[PET-OMat-S+D3(BJ) (machine-learned potential)] hexagonal TaLiSe2 (space group No. 187): volume = 17.9 Å³ per atom
[DFT (PBEsol)] trigonal MgAs2O6 (space group No. 162), -2.4% uniaxial strain along [11-20], other dimensions held: calculated E_gap = 3.45 eV